Computed values

Task: estimate the r2SCAN on HSE06 geometries result for the Ni_Zr defect in baddeleyite (ZrO2) (charge +1, spin 1/2, about C1 symmetry, nucleus: O with 1 Ni at 1.85 Å and 2 Zr at 2.10 to 2.17 Å, 2.56 Å from the atom with the most spin) (remark: a lower, rearranged state exists).
Answer: ¹⁷O quadrupole coupling constant -7.41 MHz and spin density integrated over the atom's Voronoi cell 0.045 electrons

Task: estimate the r2SCAN on HSE06 geometries result for the Sc_Hf–Zr_Hf pair in ferroelectric orthorhombic HfO2 (charge 0, spin 1/2, about C1 symmetry, nucleus: O with 3 Hf at 2.04 to 2.16 Å, 2.74 Å from the atom with the most spin) (remark: the electron may be partly the host's own).
Answer: ¹⁷O quadrupole coupling constant 2.22 MHz and spin density integrated over the atom's Voronoi cell 0.029 electrons

Task: estimate the r2SCAN on HSE06 geometries result for N on O's site next to interstitial Na in α-quartz SiO2 in P3221 (charge -1, spin 1/2, about C1 symmetry, nucleus: O with 2 Si at 1.59 to 1.66 Å, 1.66 Å from the atom with the most spin) (remark: this charge is never the stable one).
Answer: ¹⁷O quadrupole coupling constant -5.13 MHz and spin density integrated over the atom's Voronoi cell 0.014 electrons

Q: What does r2SCAN on HSE06 geometries give for the Zr_La–H_i pair in hexagonal La2O3 (charge +1, spin 1/2, about C1 symmetry, nucleus: O with 1 Zr at 2.17 Å and 3 La at 2.48 to 2.57 Å, 2.52 Å from the atom with the most spin) (remark: this charge is never the stable one)?
A: The ¹⁷O quadrupole coupling constant is -0.78 MHz and the spin density integrated over the atom's Voronoi cell is 0.033 electrons.

Q: What does DD-PBE0 on HSE06 geometries give for W on Hf's site next to interstitial H in HfZrO4 in Pc (polar orthorhombic phase, Hf and Zr in alternate (001) planes, charge -1, spin 1, about C1 symmetry, nucleus: O with 2 Zr at 2.01 to 2.14 Å, 1 W at 2.05 Å and 1 H at 2.30 Å, 2.05 Å from the atom with the most spin) (remark: the sign means little, as η is near 1)?
A: The ¹⁷O quadrupole coupling constant is 2.40 MHz.

Q: What does r2SCAN on HSE06 geometries give for the Y_Ti–H_i pair in anatase TiO2 (charge +1, spin 1/2, about Cs symmetry, nucleus: O with 3 Ti at 1.92 to 1.99 Å, 2.69 Å from the atom with the most spin, mean of 2 alike) (remark: a lower, rearranged state exists; the sign means little, as η is near 1)?
A: The ¹⁷O quadrupole coupling constant is 1.06 MHz.

Task: estimate the DD-PBE0 on HSE06 geometries result for the N_i defect in ZnGaInO4 in P2/m (Ga and Zn ordered in rows, charge 0, spin 1/2, about Cs symmetry, nucleus: O with 1 N at 1.34 Å and 2 In at 2.15 Å, 1.34 Å from the atom with the most spin) (remark: the sign means little, as η is near 1).
Answer: ¹⁷O quadrupole coupling constant 10.7 MHz

Task: estimate the r2SCAN on HSE06 geometries result for the B_Mg–Ti_Mg pair in B1 MgO (charge 0, spin 3/2, about C1 symmetry, nucleus: O with 5 Mg at 1.96 to 2.05 Å, 4.81 Å from the atom with the most spin) (remark: a state with opposed spins is lower; the ground state is unsure).
Answer: ¹⁷O quadrupole coupling constant 1.55 MHz and spin density integrated over the atom's Voronoi cell 0.042 electrons

Task: estimate the PBEsol on HSE06 geometries result for the Ge_Al–Zr_Al pair in alpha-Al2O3 in R-3c (charge -1, spin 1/2, about C3 symmetry, nucleus: O with 4 Al at 1.81 to 2.02 Å, 4.2 Å from the atom with the most spin, mean of 3 alike) (remark: the sign means little, as η is near 1).
Answer: ¹⁷O quadrupole coupling constant 2.01 MHz

Task: estimate the r2SCAN on HSE06 geometries result for the Ge_Y–Zr_Y pair in bixbyite Y2O3 (charge +1, spin 1/2, on the Y site with 6 O at a mean 2.28 Å and the Y site with 6 O at a mean 2.28 Å, about C1 symmetry, nucleus: O with 1 Ge at 1.84 Å and 3 Y at 2.33 to 2.44 Å, 1.84 Å from the atom with the most spin) (remark: this charge is never the stable one).
Answer: ¹⁷O quadrupole coupling constant -4.37 MHz and spin density integrated over the atom's Voronoi cell 0.082 electrons

Task: estimate the r2SCAN on HSE06 geometries result for Hf on Ge's site next to Hf on Ge's site in α-quartz GeO2 in P3121 (charge +1, spin 1/2, about C1 symmetry, nucleus: O with 1 Ge at 1.73 Å and 1 Hf at 1.92 Å, 2.68 Å from the atom with the most spin) (remark: a lower, rearranged state exists).
Answer: ¹⁷O quadrupole coupling constant -4.51 MHz and spin density integrated over the atom's Voronoi cell 0.048 electrons

Task: estimate the r2SCAN on HSE06 geometries result for the Ca_Sn defect in rutile SnO2 (charge -1, spin 1/2, about Cs symmetry, nucleus: O with 2 Sn at 2.12 to 2.14 Å and 1 Ca at 2.37 Å, with the most spin).
Answer: ¹⁷O quadrupole coupling constant -10.8 MHz and spin density integrated over the atom's Voronoi cell 0.731 electrons

Task: estimate the r2SCAN on HSE06 geometries result for the Tc_Ti defect in tetragonal TiSrO3 in I4/mcm (charge +1, spin 1, about C1 symmetry, nucleus: O with 1 Tc at 1.93 Å, 1 Ti at 2.04 Å and 2 Sr at 2.69 Å, 1.93 Å from the atom with the most spin) (remark: some of the distortion may be the host's own).
Answer: ¹⁷O quadrupole coupling constant -2.16 MHz and spin density integrated over the atom's Voronoi cell 0.060 electrons

Task: estimate the r2SCAN on HSE06 geometries result for the Ag_In defect in bixbyite In2O3 (charge -1, spin 1/2, on the In site with 6 O at a mean 2.19 Å, about C2 symmetry, nucleus: O with 3 In at 2.13 to 2.18 Å and 1 Ag at 2.29 Å, 2.29 Å from the atom with the most spin, mean of 2 alike).
Answer: ¹⁷O quadrupole coupling constant 0.88 MHz and spin density integrated over the atom's Voronoi cell 0.109 electrons

Task: estimate the PBEsol on HSE06 geometries result for F on O's site next to P on Si's site in HfSiO4 in I41/amd (charge -1, spin 1/2, about C1 symmetry, nucleus: O with 1 P at 1.78 Å and 2 Hf at 2.04 to 2.08 Å, 1.78 Å from the atom with the most spin) (remark: this charge is never the stable one; the sign means little, as η is near 1).
Answer: ¹⁷O quadrupole coupling constant -2.82 MHz

Q: What does r2SCAN on HSE06 geometries give for P on Si's site in ZrSiO4 in I41/amd (charge 0, spin 1/2, about Cs symmetry, nucleus: O with 1 P at 1.52 Å and 2 Zr at 2.28 to 2.31 Å, 2.28 Å from the atom with the most spin) (remark: this charge is never the stable one)?
A: The ¹⁷O quadrupole coupling constant is -5.13 MHz and the spin density integrated over the atom's Voronoi cell is 0.029 electrons.